First-principles data

LaTcNiSi2 in I-4m2, No. 119 / r2SCAN meta-GGA / magnitude of C_Q(Tc) 1.33 MHz / frequency of the uppermost Tc NQR line 0.222 MHz / electric field gradient (EFG) V_zz at nickel nuclei -0.58 ×10²¹ V/m² / η_Q(Ni) 0.00 / magnitude of C_Q(Ni) 2.29 MHz / frequency of the uppermost Ni NQR line 1.14 MHz
Ca3CuIn3Si2 in P-62m, No. 189 / r2SCAN meta-GGA / magnitude of C_Q(Cu) 5.67 MHz / frequency of the uppermost Cu NQR line 2.83 MHz / electric field gradient (EFG) V_zz at indium nuclei -7.44 ×10²¹ V/m² / η_Q(In) 0.00 / magnitude of C_Q(In) 139 MHz / frequency of the uppermost In NQR line 23.1 MHz
Dy3NiGaS7 in P6_3, No. 173 / r2SCAN meta-GGA / magnitude of C_Q(Ga) 1.23 MHz / frequency of the uppermost Ga NQR line 0.613 MHz
K2Ca(SO4)2 in R-3m, No. 166 / r2SCAN meta-GGA / magnitude of C_Q(Ca) 3.32 MHz / frequency of the uppermost Ca NQR line 0.712 MHz / electric field gradient (EFG) V_zz at sulfur nuclei -0.66 ×10²¹ V/m² / η_Q(S) 0.00 / magnitude of C_Q(S) 1.11 MHz / frequency of the uppermost S NQR line 0.553 MHz
Sr2Au4Zn3Al in P-4m2 / r2SCAN meta-GGA / magnitude of C_Q(Al) 0.440 MHz / frequency of the uppermost Al NQR line 0.132 MHz
CaCoHf2N4 in Cmcm, No. 63 / r2SCAN meta-GGA / magnitude of C_Q(Co) 29.8 MHz / frequency of the uppermost Co NQR line 5.80 MHz / electric field gradient (EFG) V_zz at hafnium nuclei 6.66 ×10²¹ V/m² / η_Q(Hf) 0.35 / magnitude of C_Q(Hf) 542 MHz / frequency of the uppermost Hf NQR line 115 MHz
Ba2Pd6BiAs in R-3m / r2SCAN meta-GGA / magnitude of C_Q(Bi) 206 MHz / frequency of the uppermost Bi NQR line 34.3 MHz / electric field gradient (EFG) V_zz at arsenic nuclei 6.51 ×10²¹ V/m² / η_Q(As) 0.00 / magnitude of C_Q(As) 49.0 MHz / frequency of the uppermost As NQR line 24.5 MHz
Rb2GeCl4F2 in C2/m / r2SCAN+rVV10 / magnitude of C_Q(Ge) 23.1 MHz / frequency of the uppermost Ge NQR line 3.85 MHz / electric field gradient (EFG) V_zz at chlorine nuclei 17.4 ×10²¹ V/m² / η_Q(Cl) 0.04 / magnitude of C_Q(Cl) 34.3 MHz / frequency of the uppermost Cl NQR line 17.1 MHz
KTl3In2I6 in C2/m, No. 12 / r2SCAN+rVV10 / magnitude of C_Q(In) 0.957 MHz / frequency of the uppermost In NQR line 0.159 MHz
Mn2AsTe in P-6m2, No. 187 / r2SCAN meta-GGA / magnitude of C_Q(As) 25.8 MHz / frequency of the uppermost As NQR line 12.9 MHz / electric field gradient (EFG) V_zz at tellurium nuclei 9.12 ×10²¹ V/m² / η_Q(Te) 0.72
Ba2NiZrS5 in Cmc2_1, No. 36 / r2SCAN+rVV10 / magnitude of C_Q(Zr) 39.6 MHz / frequency of the uppermost Zr NQR line 11.3 MHz
BaCaPdAg in R3m / r2SCAN meta-GGA / magnitude of C_Q(Ca) 4.65 MHz / frequency of the uppermost Ca NQR line 0.997 MHz / electric field gradient (EFG) V_zz at palladium nuclei 0.88 ×10²¹ V/m² / η_Q(Pd) 0.00 / magnitude of C_Q(Pd) 14.0 MHz / frequency of the uppermost Pd NQR line 4.20 MHz
LiLaP4O12 in C2/c / r2SCAN meta-GGA / magnitude of C_Q(La) 31.5 MHz / frequency of the uppermost La NQR line 6.66 MHz
MoCo2Ru in P4/mmm, No. 123 / r2SCAN meta-GGA / magnitude of C_Q(Co) 11.2 MHz / frequency of the uppermost Co NQR line 2.21 MHz / electric field gradient (EFG) V_zz at ruthenium nuclei -0.52 ×10²¹ V/m² / η_Q(Ru) 0.00 / magnitude of C_Q(Ru) 5.77 MHz / frequency of the uppermost Ru NQR line 1.73 MHz
CaMn(PO4)2 in C2/m, No. 12 / r2SCAN+U / magnitude of C_Q(Mn) 32.0 MHz / frequency of the uppermost Mn NQR line 9.58 MHz / electric field gradient (EFG) V_zz at phosphorus nuclei -3.04 ×10²¹ V/m² / η_Q(P) 0.05
La2CuFeO6 in R-3, No. 148 / r2SCAN+U / magnitude of C_Q(O) 4.71 MHz / frequency of the uppermost O NQR line 1.41 MHz
Zr8NbBi2 in C2/m, No. 12 / r2SCAN meta-GGA / magnitude of C_Q(Bi) 102 MHz / frequency of the uppermost Bi NQR line 16.6 MHz
TiNi6Zn in P4/mmm, No. 123 / r2SCAN meta-GGA / magnitude of C_Q(Zn) 2.25 MHz / frequency of the uppermost Zn NQR line 0.674 MHz
LaTiNbIr2 in I-4m2, No. 119 / r2SCAN meta-GGA / magnitude of C_Q(Ti) 28.1 MHz / frequency of the uppermost Ti NQR line 6.03 MHz / electric field gradient (EFG) V_zz at niobium nuclei 8.63 ×10²¹ V/m² / η_Q(Nb) 0.00 / magnitude of C_Q(Nb) 66.8 MHz / frequency of the uppermost Nb NQR line 11.1 MHz
SrMgPdGa in R3m, No. 160 / r2SCAN meta-GGA / magnitude of C_Q(Mg) 16.7 MHz / frequency of the uppermost Mg NQR line 5.00 MHz / electric field gradient (EFG) V_zz at palladium nuclei 9.63 ×10²¹ V/m² / η_Q(Pd) 0.00 / magnitude of C_Q(Pd) 154 MHz / frequency of the uppermost Pd NQR line 46.1 MHz
Na2MnZr2Te6 in C2/m, No. 12 / r2SCAN+rVV10 / magnitude of C_Q(Mn) 6.16 MHz / frequency of the uppermost Mn NQR line 1.75 MHz / electric field gradient (EFG) V_zz at zirconium nuclei -1.91 ×10²¹ V/m² / η_Q(Zr) 0.23 / magnitude of C_Q(Zr) 8.15 MHz / frequency of the uppermost Zr NQR line 2.42 MHz
Sc2Ni2Pt in P4/mbm, No. 127 / r2SCAN meta-GGA / magnitude of C_Q(Ni) 25.5 MHz / frequency of the uppermost Ni NQR line 13.2 MHz
BeGeAsP in I2_12_12_1, No. 24 / r2SCAN meta-GGA / magnitude of C_Q(Ge) 3.36 MHz / frequency of the uppermost Ge NQR line 0.559 MHz / electric field gradient (EFG) V_zz at arsenic nuclei -21.4 ×10²¹ V/m² / η_Q(As) 0.62 / magnitude of C_Q(As) 161 MHz / frequency of the uppermost As NQR line 85.6 MHz
Sr2CeTcO6 in P21/c / r2SCAN meta-GGA / magnitude of C_Q(Tc) 1.94 MHz / frequency of the uppermost Tc NQR line 0.319 MHz
BaInGa2Ge in Imm2, No. 44 / r2SCAN meta-GGA / magnitude of C_Q(In) 107 MHz / frequency of the uppermost In NQR line 16.8 MHz / electric field gradient (EFG) V_zz at germanium nuclei 1.84 ×10²¹ V/m² / η_Q(Ge) 0.93 / magnitude of C_Q(Ge) 8.72 MHz / frequency of the uppermost Ge NQR line 1.34 MHz
CuGeIrS4 in Imma, No. 74 / r2SCAN meta-GGA / magnitude of C_Q(Ge) 23.6 MHz / frequency of the uppermost Ge NQR line 3.91 MHz
Rb4NaNi3F12 in Im-3m, No. 229 / r2SCAN+U / magnitude of C_Q(Na) 0.858 MHz / frequency of the uppermost Na NQR line 0.429 MHz / electric field gradient (EFG) V_zz at nickel nuclei -5.73 ×10²¹ V/m² / η_Q(Ni) 0.00 / magnitude of C_Q(Ni) 22.4 MHz / frequency of the uppermost Ni NQR line 11.2 MHz
Sc6NiGe2 in P-62m / r2SCAN meta-GGA / magnitude of C_Q(Ge) 19.1 MHz / frequency of the uppermost Ge NQR line 3.18 MHz
AlAsS3 in C2/m / r2SCAN+rVV10 / magnitude of C_Q(As) 132 MHz / frequency of the uppermost As NQR line 66.3 MHz
C10H24Cl3CuN in P-1, No. 2 / r2SCAN+rVV10 / magnitude of C_Q(Cu) 41.9 MHz / frequency of the uppermost Cu NQR line 21.0 MHz
CuMgP4O12 in C2/c / r2SCAN+U / magnitude of C_Q(Mg) 1.09 MHz / frequency of the uppermost Mg NQR line 0.321 MHz
MgHfPd6 in P4/mmm, No. 123 / r2SCAN meta-GGA / magnitude of C_Q(Hf) 119 MHz / frequency of the uppermost Hf NQR line 25.5 MHz